With DFT-r2SCAN, we obtain for a Zn atom (bonded to 4 O; 3.95 Å from the defect) at interstitial H (charge -1; as H on metal; nearest metals Ga at 1.6 Å, Zn at 2.1 Å, Ga at 2.3 Å, Ga at 2.9 Å and Ga at 3.1 Å) in amorphous Ga-Zn-O with Ga:Zn = 2:1 (remark: such values missed their lab check; a learned potential made the glass; usually not the lowest form at this charge; includes a lasting rearrangement of the glass) a ⁶⁷Zn C_Q of 11.2 MHz and an asymmetry parameter of the nuclear quadrupole interaction of 0.56.
Calculations on a Zn atom (bonded to 4 O; 3.54 Å from the defect) at interstitial H (charge -1; as H on metal; nearest metals Zn at 1.6 Å, In at 1.9 Å, Zn at 2.4 Å, Zn at 3.1 Å and Zn at 3.4 Å) in amorphous In-Zn-O with In:Zn = 1:3 with HSE06 on r2SCAN geometries (remark: such values missed their lab check; a learned potential made the glass; usually not the lowest form at this charge) yield a ⁶⁷Zn C_Q of 27.9 MHz.
Calculations on a Zn atom (bonded to 4 O; 2.43 Å from the defect) at interstitial H (charge +1; as a hydroxyl; nearest metals Zn at 2.4 Å, Ga at 2.5 Å, In at 2.6 Å, In at 2.8 Å and In at 2.9 Å) in amorphous multicomponent oxide with In, Ga and Zn cations in a mole ratio of 4:1:1 with LAK on r2SCAN geometries (remark: such values missed their lab check; a learned potential made the glass; the sign means little, as η is near 1) yield a ⁶⁷Zn C_Q of -20.9 MHz.
Calculations on a Zn atom (bonded to 4 O; 3.81 Å from the defect) at an O vacancy holding one H (charge -1; as H on metal; the missing O was bonded to 4 Zn; nearest metals Zn at 1.6 Å, Zn at 1.7 Å, Zn at 1.7 Å, Zn at 2.2 Å and Zn at 3.5 Å) in amorphous Ga-Zn oxide (Ga:Zn = 1:5) with HSE06 on r2SCAN geometries (remark: such values missed their lab check; a learned potential made the glass; metals trap two of the electrons, and in HSE06 such forms are almost never as stable as charge +1) yield a ⁶⁷Zn C_Q of -34.5 MHz.
Calculations on a Zn atom (bonded to 4 O; 2.72 Å from the defect) at interstitial H (charge -1; as a hydroxyl; nearest metals Zn at 2.4 Å, Zn at 2.4 Å, Zn at 2.4 Å, Zn at 2.6 Å and Zn at 2.7 Å) in amorphous In-Zn-O with In:Zn = 1:5 with DFT-r2SCAN (remark: such values missed their lab check; a learned potential made the glass; metals trap two of the electrons, and in HSE06 such forms are almost never as stable as charge +1; includes a lasting rearrangement of the glass) yield a ⁶⁷Zn C_Q of 38.4 MHz and an asymmetry parameter of the nuclear quadrupole interaction of 0.45.
With LAK on r2SCAN geometries, we obtain for a Zn atom (bonded to 4 O; 3.72 Å from the defect) at interstitial H (charge -1; as a hydroxyl; nearest metals Zn at 2.3 Å, Zn at 2.5 Å, Ga at 2.6 Å, Ga at 2.6 Å and Zn at 2.7 Å) in amorphous multicomponent oxide with In, Ga and Zn cations in a mole ratio of 1:3:6 (remark: such values missed their lab check; a learned potential made the glass; it may ionize in a larger cell; metals trap two of the electrons, and in HSE06 such forms are almost never as stable as charge +1) a ⁶⁷Zn C_Q of 18.6 MHz.
Calculations on a Zn atom (bonded to 3 O; to 4 O without the defect; 2.72 Å from the defect) at an O vacancy (charge +2; the missing O was bonded to 2 In and 2 Zn; nearest metals In at 2.3 Å, In at 2.6 Å, Zn at 2.7 Å, Zn at 3.0 Å and Zn at 3.1 Å) in amorphous multicomponent oxide with In, Ga and Zn cations in a mole ratio of 2:1:3 with DFT-r2SCAN (remark: such values missed their lab check; a learned potential made the glass) yield a ⁶⁷Zn C_Q of 50.0 MHz and an asymmetry parameter of the nuclear quadrupole interaction of 0.25.
With DFT-r2SCAN, we obtain for a Zn atom (bonded to 4 O; 3.52 Å from the defect) at an O vacancy holding one H (charge +1; as H on metal; the missing O was bonded to 4 Zn; nearest metals Zn at 1.8 Å, Zn at 1.8 Å, Zn at 2.0 Å, Zn at 2.4 Å and Zn at 3.1 Å) in amorphous In-Zn-O with In:Zn = 1:2 (remark: such values missed their lab check; a learned potential made the glass) a ⁶⁷Zn C_Q of 32.2 MHz and an asymmetry parameter of the nuclear quadrupole interaction of 0.37.